Cs2KMnF6 (I4/mmm): calculated and measured properties

### Curie-Weiss temperature
| source | value | notes |
|---|---|---|
| r2SCAN+U | -0.21 K | calculated |
| expt. | -5 K | powder, magnetic susceptibility |